First-principles data

DFT-r2SCAN run on amorphous InGaZnO4, O atom (bonded to 3 In and 1 Zn; 2.58 Å from the defect) at interstitial H (charge +1; as a hydroxyl; nearest metals Zn at 2.4 Å, In at 2.7 Å, In at 2.9 Å, Zn at 2.9 Å and In at 2.9 Å) (remark: such values missed their lab check; a learned potential made the glass; includes a lasting rearrangement of the glass) finished: NQCC C_Q for ¹⁷O = 4.83 MHz, quadrupolar asymmetry parameter ηQ = 0.66
DFT-HSE06 run on O4SiZr (I4_1/amd, tetragonal), Zn_Zr finished: d_min(Zn–O), q = 0 = 2.00 angstrom, off-centre displacement of the Zn atom at charge 0 = 0.35 angstrom, d_min(Zn–O), q = -2 = 2.14 angstrom, off-centre displacement of the Zn atom at charge -2 = 0.00 angstrom
PBEsol on HSE06 geometries run on diamond cubic Si, Fe_i, charge 0, spin 1, about Td symmetry, nucleus: Si with 4 Si at 2.35 to 2.36 Å, 4.52 Å from the atom with the most spin, mean of 12 alike (remark: the isotropic part lacks core polarization) finished: isotropic ²⁹Si hyperfine parameter A_iso = -2.50 MHz, A_dip(²⁹Si) (A∥ = A_iso + 2A_dip) = -0.58 MHz
r2SCAN+rVV10 run on NH3 on clean RuO2(110), intact molecule, surface coverage 0.85 nm^-2 (remark: the slab's magnetism is unchecked; the slab's magnetism is probably much exaggerated) finished: slab deformation energy = 0.08 eV, deformation energy of the adsorbate = 0.01 eV, adsorbate-surface interaction energy E_int at the adsorbed geometry = -2.04 eV, nonlocal dispersion contribution to the adsorption energy = -0.19 eV, change in zero-point vibrational energy on adsorption = 0.13 eV, highest harmonic vibrational frequency of the adsorbate = 3556 cm⁻¹
CCSD(T)//ωB97X-D3(BJ) run on H⁻ production by DEA to gas-phase O2CH with CO2 as the neutral fragment, parent molecule: the neutral radical of the formato ligand (remark: not checked against measurements) finished: thermodynamic threshold (T = 0 K) = -1.35 eV
DFT-r2SCAN run on ordered Hf0.5Zr0.5O2 (Pc, monoclinic), Si_Hf-V_O, chemically ordered alloy, most stable configuration at every charge state (remark: not checked against measurements) finished: charge-state transition level (0/-) referenced to the VBM = 3.85 eV, pressure dependence of the (0/-1) level above EV, d(ET − EV)/dP = -15 meV/GPa, ∂(E_CBM − ε(0/-1))/∂P = 28 meV/GPa
one-shot HSE06 on r2SCAN+rVV10 orbitals and geometries run on m-HfO2 (111) slab in vacuum (P21/c, 4 cation layers), clean surface (remark: not checked against measurements) finished: surface energy σ (mean of both faces) = 1.4 J m⁻², energy difference E − Em (m: bulk monoclinic P21/c phase) = 513.7 meV per cation
rev-vdW-DF2 run on SiCl3N(CH3)2 adspecies on the Si-terminated (011) surface of PtSi (cell axes b < a < c) finished: ΔZPE_ads = 0.05 eV, total net Bader charge summed over the adsorbate atoms = 0.00 e, Δφ on adsorption at 1.58 nm² per adsorbate = -0.83 eV, highest harmonic wavenumber of the adsorbate = 3043 cm⁻¹